Computed values

| formula | symmetry | system | functional | remark | result |
|---|---|---|---|---|---|
| ordered inverse spinel magnesium orthotitanate | - | Fe incorporated on the Ti sublattice, 1 in 4 | M06-2X | - | calculated occupied-unoccupied gap 5.727 eV; total magnetic moment per cell 2 μ_B; largest single-site spin moment (m_max) 2.333 μ_B |
| tetragonal InMoPd6 | No. 123 | - | DFT (r2SCAN) | - | near-Fermi-level density of states (DOS, window half-width ≈ 0.4 eV) 0.531 states/eV per atom; spin polarization near the Fermi level 39.38 %; largest single-site spin moment (m_max) 0.999 μ_B |
| orthorhombic MoPdPt(010) surface | No. 44 | 9.8 Å film | HISS | - | near-Fermi-level density of states (DOS, window half-width ≈ 0.2 eV) 0.507 states/eV per atom |
| orthorhombic Ca3GaIn(001) surface | No. 63 | 10.5 Å film | HLE17 | - | work function 3.29 eV |
| orthorhombic GeHfNb2(001) surface | No. 63 | 8.1 Å film | PET-OMat-S (machine-learned potential) | - | surface energy per unit area 2.11 J m⁻² |
| triclinic HfMo2O12TiZr2 | No. 1 | - | SevenNet-l3i5 (machine-learned potential) | - | K_0 165 GPa |
| tetragonal IrSbZr | No. 111 | - | DFT-LDA | - | atomic volume 21.0 Å^3/atom |
| tetragonal BCo2Ni | No. 82 | - | PBEsol+DMFT | - | maximum PM-phase persistent d-shell moment 0.703 μ_B; largest unscreened (instantaneous) d-shell local moment 1.570 μ_B; quasiparticle mass enhancement 1/Z 1.908 |
| rhombohedral Ag6Pt7 | No. 166 | neutral missing Ag atom (16-fold site), 52-atom cell | vdW-DF-cx | - | near-Fermi-level density of states (DOS, window half-width ≈ 0.4 eV) 0.525 states/eV per atom |
| rhombohedral B4GaP5 | No. 160 | Al incorporated on the Ga sublattice, 1 in 4 | GFN1-xTB (tight binding) | - | near-Fermi-level density of states (DOS, window half-width ≈ 0.4 eV) 0.018 states/eV per atom |
| triclinic BiBr4Te2 | No. 2 | I incorporated on the Te sublattice (site 2 of 2), 1 in 8 | HSE06+D3(BJ) | doubtful | calculated maximum gap around the Fermi energy 0.745 eV |
| ScFe2Al4 | I4/mmm | Tl substituting for Al, 1 in 16 | HSEsol | - | near-Fermi-level density of states (DOS, window half-width ≈ 0.4 eV) 0.372 states/eV per atom; spin polarization near the Fermi level -16.90 %; total magnetic moment per cell 19.73 μ_B; largest single-site spin moment (m_max) 2.857 μ_B |
| rhombohedral GaPtRh2Sc4 | No. 166 | - | DFT (r2SCAN) | - | unit cell dimension a 4.607 Å; unit cell dimension c 22.72 Å |
| hexagonal Ag2Au3In(11-20) surface | No. 187 | 4.4 Å film | HSE12s | doubtful | near-Fermi-level density of states (DOS, window half-width ≈ 0.2 eV) 0.309 states/eV per atom |
| monoclinic N5Zr4(001) surface | No. 12 | 20.4 Å film | PET-MAD-S 1.6 (machine-learned potential) | - | surface energy per unit area 1.45 J m⁻² |
| orthorhombic NbNi2Rh | No. 59 | - | DFT (PBEsol) | - | K_0 248 GPa |